Computed values

vanadyl trifluoride (VOF$_3$) (space group P2$_1$/c, no. 14)
functional: r²SCAN+rVV10
exfoliation energy per unit area: 14.6 meV Å⁻²
E$_{exfol}$/atom: 30 meV per atom
ionisation energy of the monolayer: 10.01 eV
monolayer electron affinity: 6.85 eV

α-Al2O3 (space group R-3c), Cl on O's site next to a vacancy of O
functional: hybrid DFT (HSE06)
remark: the host may rearrange around Cl_O–v_O(-2); a lower state of Cl_O–v_O(-2) may be missing
M$_{tot}$ (q = -2): 1 Bohr magnetons

Bi6GeTe10 (space group R-3m), Te vacancy, site 6c at 0 0 0.18
functional: r²SCAN+rVV10 with HSE06 band edges
remark: further charges may be stable
spectral width of the emission at T = 300 K (e⁻ capture, initial q = +2): 0.22 eV

Y$_2$Hf$_2$O$_5$Se$_2$ (space group I4/mmm, no. 139), N incorporated on the Se sublattice (N$_{Se}$), under the most favorable growth conditions for the defect
functional: r²SCAN with HSE06 band edges
remark: further charges may be stable
midgap formation energy: 2.47 eV